Computed values

orthorhombic BaSi2 | r2SCAN | electronic permittivity by r2SCAN: 10.32
ZrNb2C3 (I4/mmm) | phonons alone in r2SCAN, at 300 K | mean free path of electrons at 300 K in r2SCAN: 3.3 nm
YGaAlSi(170) surface (Cmcm) | r2SCAN | work function: 4.10 eV
ordered Sn0.5Ge0.5Te (R3m), temperature: 600, bands: hse06, carriers: holes, doping: 19 | strained cells' stresses (r2SCAN+rVV10) | longitudinal modulus, as AMSET was given it: 64 GPa
Cu3Sc7Ge4W12S42 (P1) | r2SCAN | density: 5.25 g/cm³ | energy above competing phases: 51 meV/atom | cohesive energy: 5.12 eV/atom
TlBaLaSc2Se2S4 (Cmmm) | Boltzmann equation in the hybrid HSE06 | share of the lattice thermal conductivity that is tunnelling between modes in HSE06 at 300 K: 27 % | ratio of the best direction's lattice thermal conductivity to the worst's at 300 K by the Boltzmann equation in HSE06: 2.52 | lattice thermal conductivity in its worst direction at 300 K by the Boltzmann equation in HSE06: 0.53 W/(m K) | mean width of the phonons, as a share of their frequency, in HSE06 at 300 K: 6.7 % | mean lattice thermal conductivity at 300 K by the Boltzmann equation in HSE06: 1.06 W/(m K)
YCu3Sc2S6 (P31m) | an optimally tuned hybrid with spin-orbit coupling | theoretical band gap: 2.38 eV
SnWMo2O8 (Cm), temperature: 300, carriers: electrons, doping: 19 | r2SCAN | mobility of electrons at 300 K by AMSET along the second-best axis: 5 cm²/(V s) | share of polar phonons in the pure crystal's scattering of electrons at 300 K: 93 % | rate at which polar phonons scatter electrons in the pure crystal at 300 K: 74.7 per ps | mobility with 10¹⁹ electrons per cm³ at 300 K by AMSET: 5 cm²/(V s) | conductivity with 10¹⁹ electrons per cm³ at 300 K by AMSET: 7 S/cm | peak power factor with electrons at 300 K by AMSET along the best axis: 25.8 μW/(cm K²)
Mo3N4 (Pnnm) | r2SCAN | volume: 10.8 Å³/atom
Ra2TiSnO6 (Fm-3m), start: HSE06, carriers: holes | G0W0@HSE06, with spin-orbit coupling where it matters, at 300 K | density-of-states mass of the holes by G0W0: 2.17 mₑ
LiVRuSi (F-43m) | r2SCAN | shear modulus: 102 GPa | Young's modulus: 260 GPa
Fe5O8 (Cmc21) | r2SCAN | largest atomic moment: 3.72 μB | magnetisation: 0.00 T | lead of parallel spins over the best other order: -276 meV per magnetic atom
TiTa3S8 (P-3m1) | vdW-DF-cx | theoretical band gap: 0.00 eV
HgZnSn2P4 (I-4) | r2SCAN | bulk modulus: 70 GPa
GeSbSe (C2/m) | HSE06 | theoretical band gap: 0.53 eV
SrCaVMoO6 (P21), wavelength: 633, thickness: 10 | r2SCAN | redness a*: 35 | yellowness b*: 14 | chroma C*: 38 | share of sunlight that a flat surface absorbs: 56 % | transmittance of daylight through a film 10 nm thick: 89 % | width of the hyperbolic range of photon energy: 0.33 eV
Sc2GeSe2 (P4/nmm) | r2SCAN | shear modulus: 50 GPa | Young's modulus: 122 GPa
alpha-Ta5Si3(102) surface | r2SCAN | work function: 4.29 eV
Ti3RuRh2SiP2 (Amm2) | r2SCAN+rVV10 | magnetic moment: 0.00 μB/atom
ordered Mg0.2Zn0.8O (P3m1) | AMSET without the carriers' screening of phonons (r2SCAN's bands fitted to HSE06's, with spin-orbit coupling) | share of polar phonons in the pure crystal's scattering of holes at 900 K: 91 % | ratio of the best axis's peak power factor with holes at 900 K by AMSET to the worst axis's at that doping: 43.9 | peak power factor with holes at 900 K by AMSET along the best axis: 6.4 μW/(cm K²) | conductivity with 10¹⁹ holes per cm³ at 900 K by AMSET: 2 S/cm | mobility with 10¹⁹ holes per cm³ at 900 K by AMSET: 1 cm²/(V s)
Ag2ZnGa(101) surface (Pmm2) | r2SCAN+rVV10 | surface energy: 0.97 J/m2
BeGaNS (R3m) | HSE06 | complexity factor of the electrons in HSE06: 1 | electron mass in HSE06, in the lightest direction: 0.23 mₑ | electron mass in HSE06, in the heaviest direction: 0.23 mₑ | assured complexity factor of the electrons in HSE06: 1 | assured density-of-states mass of the electrons in HSE06: 0.23 mₑ | least vertical distance from the electrons' band to the next, near its edge, in HSE06, up to 5 eV: 4.56 eV
TaV4C5(001) surface (I4/m) | r2SCAN | surface energy: 1.42 J/m2
NaGeNbO5 (Cc) | r2SCAN+rVV10 | formation energy: -2.44 eV/atom
Ge2Si2BrCl(01-11) surface (P-3m1) | r2SCAN+rVV10 (remark: may be polar) | surface energy: 0.81 J/m2
BaCaZnTe3 (Pnma) | evGW0 from r2SCAN | least direct gap by evGW0: 2.93 eV
BaTa3Nb5O14 (Pmc21) | r2SCAN | magnetic moment: 0.00 μB/atom
SrSc4O6 (Cmcm) | r2SCAN | contrast of the reflectance between polarisations at 633 nm: 22 points | mean ε2 of the transitions between bands from 800 to 2500 nm: 8.0 | mean absorption of a small sphere in water from 700 to 1350 nm: 28.8 μm² per μm³ | mean absorption of a small sphere in water from 400 to 700 nm: 20.8 μm² per μm³
Pb(IO3)2 (P21) | r2SCAN+rVV10 | theoretical least direct gap: 3.56 eV
In3Ir5S12 (Cc) | r2SCAN+rVV10 | formation energy: -0.58 eV/atom
TlCl3 (Fddd) | HSE06 | theoretical least direct gap: 3.38 eV
MnBe3 (P63/mmc) | r2SCAN | volume: 9.0 Å³/atom